According to LDA, LaYO3 (P-3m1) has an a of 3.752 Å, a c-axis length of 11.67 Å, a mass per unit volume of 6.442 g/cm3, a mean nearest-neighbor separation of 2.313 Å and a minimum distance between any two atoms of 2.219 Å.